DFT results

Calculations on NiCl on Al/Ni-terminated NiAl(110) in the presence of preadsorbed AlCl (7.5 × 10¹⁴ cm⁻²) (supercell area of 0.94 nm²) with rev-vdW-DF2 (remark: the layer rearranges into a higher form than its reference, and a lower one may exist) yield a shortest adsorbate-to-substrate Ni–Al bond distance of 2.42 Å, a nearest-neighbour distance from adsorbate Ni to surface Ni of 2.44 Å, a shortest adsorbate-to-substrate Cl–Ni bond distance of 2.42 Å and a Ni–Cl bond distance in the adsorbate of 2.17 Å.